{"formula": "Ba3SrSi8", "sg": "R32", "case": "Ge substituting for Si (site 2 of 2), 1 in 16", "xc": "MS2", "remark": "doubtful: it includes the strain energy of another functional's geometry", "substitution energy E_sub [eV]": -0.23}
{"formula": "shandite-type Ni3Sn2S2", "sg": "R-3m", "case": "Te substituting for S, 1 in 8", "xc": "PET-OMat-S (machine-learned potential)", "substitution energy E_sub [eV]": 0.98}
{"formula": "D022 titanium trialuminide", "case": "Hg_Al defect (site 2 of 2), 1 in 27", "xc": "SCAN", "remark": "doubtful: it includes the strain energy of another functional's geometry", "substitution energy E_sub [eV]": 0.58}
{"formula": "B20 cobalt monosilicide", "sg": "#198", "case": "Pd_Co defect, 1 in 16", "xc": "DFT-PBEsol", "substitution energy E_sub [eV]": 0.82}
{"formula": "W2Mo2S7Se", "sg": "#8", "case": "Cl_S defect (site 4 of 7), 1 in 14", "xc": "DFT-PBE", "remark": "doubtful: it includes the strain energy of another functional's geometry", "substitution energy E_sub [eV]": 1.46}
{"formula": "Si3GeO8", "sg": "#148", "case": "Sb_Si defect, 1 in 6", "xc": "DFT-PBEsol", "remark": "doubtful", "substitution energy E_sub [eV]": 5.49}
{"formula": "B1 aluminum nitride", "case": "Sr_Al defect, 1 in 27", "xc": "DFT-PBEsol", "remark": "doubtful", "substitution energy E_sub [eV]": 7.43}
{"formula": "HfSTe", "sg": "#156", "case": "Cl_S defect, 1 in 9", "xc": "PET-OMAD-S (machine-learned potential)", "remark": "doubtful: it includes the strain energy of another functional's geometry", "substitution energy E_sub [eV]": 0.11}